DFT results

Q: What does GGA-PBEsol give for In2CsClBr2 in I4/mmm, tetragonal?
A: The formation energy is -1.1 eV per atom.

Q: What does rev-vdW-DF2 give for ZnSr3Ge3Si2 in P-62m, hexagonal (remark: doubtful: it includes the strain energy of another functional's geometry)?
A: The formation energy is -0.3 eV per atom.

Q: What does SOGGA11 give for SnSrF6 in R-3, rhombohedral (remark: doubtful)?
A: The formation energy is -2.9 eV per atom.

Q: What does GGA-PBEsol give for Ca2SrNAs in P4/mmm, tetragonal?
A: The formation energy is -1.1 eV per atom.